## LiBeP in P4/nmm
ensemble Monte Carlo (on r²SCAN's valleys corrected by HSE06) results
mean velocity of electrons over their first 50 nm at 100 kV/cm: 1.60 10⁷ cm/s
drift velocity of electrons at 100 kV/cm: 1.70 10⁷ cm/s

## Fe5Ga3Ge2 in Cmcm
r2SCAN meta-GGA results
density: 7.64 g/cm³
energy above competing phases: 45 meV/atom
cohesive energy: 4.01 eV/atom
states at Fermi level: 0.36 per eV per atom